Simulation summary

r2SCAN predicts that GaSb (F-43m) with Tl on 3.12% of the Ga sites (5.5×10²⁰ cm⁻³) (periodic array of neutral dopants, at the undoped r2SCAN+rVV10 lattice) (remark: not checked against measurements) has a computed change in E$_{g}$ due only to the lattice strain from the dopants of -0.060 eV.